* CuAlF6 (space group R-3): SOGGA net magnetization 0.25 μ_B/atom
* NdCoAsO (space group P4/nmm), (101) surface, 3.5 Å film: PBEsol+SOC (remark: doubtful: the run may have ended in a false, metastable or unconverged electronic or spin state) net magnetization 0.84 μ_B/atom
* FePt4Pd (space group No. 123): HISS net magnetization 0.85 μ_B/atom
* Fe2CoNi2 (space group No. 166), (10-11)-oriented surface, film 8.6 angstroms in thickness: r²SCAN net magnetization 1.82 μ_B/atom
* K2CuVSe4 (space group Fddd), (100) surface, 4.2 Å film: r2SCAN+rVV10 net magnetization 0.25 μ_B/atom
* Fe2CoNi (space group No. 47), (110)-oriented surface, film 4.0 angstroms in thickness: GGA-PBEsol net magnetization 1.95 μ_B/atom
* Rh2Co3 (space group No. 139): r²SCAN net magnetization 1.44 μ_B/atom
* Cs4RuO4 (space group I4/m), (100) surface, 8.5 Å film: r²SCAN (remark: not the ground state) net magnetization 0.22 μ_B/atom
* CuMnBiSe3 (space group No. 11), (100)-oriented surface, film 15.1 angstroms in thickness: LDA (remark: not the ground state) net magnetization 0.83 μ_B/atom
* NpAl4 (space group No. 74), (100)-oriented surface, film 4.4 angstroms in thickness: r²SCAN (remark: not the ground state; doubtful) net magnetization 0.92 μ_B/atom
* PdFeOTe (space group No. 129), (101)-oriented surface, film 10.5 angstroms in thickness: BEEF-vdW (remark: doubtful: the cells may differ in a second way, such as a distortion that only some of them made, so their differences needn't come from the stated change) net magnetization 0.82 μ_B/atom
* CrNi5 (space group P-62m), (10-10) surface, 7.4 Å film: r²SCAN net magnetization 1.12 μ_B/atom
* Ru2IrCo4 (space group R3m), (11-20) surface, 6.5 Å film: optPBE-vdW net magnetization 0.87 μ_B/atom
* ZrCo4P2 (space group No. 136), (001)-oriented surface, film 3.5 angstroms in thickness: r²SCAN net magnetization 0.86 μ_B/atom
* NdScGe (space group No. 139): v2-sregTM net magnetization 1.33 μ_B/atom
* Ru2Ir2Co (space group Immm): r²SCAN net magnetization 0.30 μ_B/atom